{"compound": "Ga2BP3", "space_group": "Cmc21", "method": "DFT (r2SCAN)", "volume [Å^3/atom]": 16.9}
{"compound": "AgPSe", "space_group": "No. 62", "method": "SOGGA", "formation enthalpy [eV per atom]": 0.00}
{"compound": "MoIrGeSi", "space_group": "Cmmm", "method": "r2SCAN+SOC", "remark": "doubtful: it includes the strain energy of another functional's geometry", "formation enthalpy [eV per atom]": -0.15}
{"compound": "Co4Pd5", "space_group": "I4/mmm", "method": "MACE-MPA-0 (machine-learned potential)", "lowest ω_opt(Γ) (< 0 if imaginary) [cm^-1]": 100.0}
{"compound": "Ba2SrCu6Al3", "space_group": "No. 12", "method": "DFT (r2SCAN)", "remark": "doubtful: the k-mesh, or the interpolation on it, may be too coarse", "D(E) averaged from about 0.4 eV below to about 0.4 eV above EF [states/eV per atom]": 0.546}
{"compound": "wurtzite ZnSe", "space_group": "P63mc", "system": "-4.5% biaxial strain in the (10-10) plane", "method": "DFT (PBEsol)", "strain energy [meV/atom]": 34.66, "⟨σ∥⟩ (tension positive) [GPa]": -5.467}
{"compound": "MgAg2GeSe4", "space_group": "No. 82", "method": "DFT-LDA", "formation enthalpy [eV per atom]": -0.41}
{"compound": "NaZn2AlTe4", "space_group": "No. 121", "method": "HISS", "B0 [GPa]": 41}
{"compound": "Ba2YSbO6", "space_group": "No. 148", "method": "GAM", "lowest ω_opt(Γ) (< 0 if imaginary) [cm^-1]": 54.39, "ε∞ (isotropic average)": 4.105, "mean long-wavelength refractive index": 2.026, "ne − no": 0.000}
{"compound": "CuAgAl10", "space_group": "C2/m", "method": "DFT (PBEsol)", "D(E) averaged from about 0.4 eV below to about 0.4 eV above EF [states/eV per atom]": 0.388, "frequency of the highest optical mode at Γ in the computed cell [cm^-1]": 324.2, "mixing energy relative to AgAl5 and CuAl5 in the P-3m1 structure [meV/atom]": 6.294}
{"compound": "Mg6HgSe3Te4", "space_group": "R3m", "method": "DFT (PBEsol)", "remark": "without LO-TO splitting", "highest-frequency Γ mode without LO–TO splitting [cm^-1]": 307}
{"compound": "RbSrSb", "space_group": "P4/nmm", "system": "on the lattice of RbSrAs", "method": "DD-RSH-CAM", "computed Eg^dir [eV]": 2.489}
{"compound": "Zr4CoAg", "space_group": "No. 123", "method": "EAM (force field)", "remark": "without LO-TO splitting", "highest-frequency Γ mode without LO–TO splitting [cm^-1]": 213}
{"compound": "Sc2PdCu", "space_group": "No. 123", "system": "at the lattice parameters of Sc2PdAg", "method": "DFT (r2SCAN)", "remark": "doubtful", "ρ(300 K) [μΩ·cm]": 24.9}
{"compound": "ZrSn2SSe5", "space_group": "No. 156", "system": "at the lattice parameters of TiSn2SSe5", "method": "HSEsol", "computed Eg^dir [eV]": 1.474}
{"compound": "AuGeAs2", "space_group": "C2/m", "system": "+3% biaxial strain in the (100) plane, other dimensions held", "method": "DFT (PBEsol)", "lowest ω_opt(Γ) (< 0 if imaginary) [cm^-1]": 47.13}
{"compound": "PdAgC2", "space_group": "R-3m", "method": "TM", "formation enthalpy [eV per atom]": 1.67}
{"compound": "Tl4AsBi3", "space_group": "No. 215", "method": "SevenNet-0 (machine-learned potential)", "volume [Å^3/atom]": 40.3}
{"compound": "MnNi2Al", "space_group": "Fm-3m", "method": "PBEsol+DMFT", "largest lasting magnetic moment of any d shell in the paramagnetic regime [μB]": 3.452, "largest equal-time local magnetic moment of any d shell [μB]": 3.622}
{"compound": "PbTl2Se2O8", "space_group": "R-3m", "method": "DFT (r2SCAN)", "hole effective mass mh* harmonically averaged over directions [m0]": 2.481}
{"compound": "Zr4Ti2AgIn", "space_group": "No. 6", "method": "DFT (PBEsol)", "B0 [GPa]": 113}
{"compound": "Rb2LiAlF6", "space_group": "No. 164", "system": "-3% equibiaxial strain in (11-20)", "method": "DFT (PBEsol)", "strain energy [meV/atom]": 5.946, "⟨σ∥⟩ (tension positive) [GPa]": -2.298}
{"compound": "Cs5RbAu2Br4", "space_group": "C2", "method": "GW (G₀W₀@HSE06)", "computed Eg [eV]": 5.53}
{"compound": "Nb2AsP", "space_group": "Cm", "method": "PET-MAD-S 1.6 (machine-learned potential)", "volume [Å^3/atom]": 16.8}